| formula | case | theory | remark | pre-reaction adsorption energy (negative = favorable) [eV] | reaction energy from separated reactants to separated products at the most favorable site found [eV] |
|---|---|---|---|---|---|
| fluorine-covered α-cristobalite SiO2(101) at 4.9 F atoms/nm² | etch step (*O)SiF3 + ClF3(g) → *OClF2 + SiF4(g) (ClF3 breaking the last Si-O back bond; once the site has reacted with 2 HF), 1.63 nm² cell | rev-vdW-DF2//r2SCAN+rVV10 | not checked against measurements | -0.44 | -0.66 |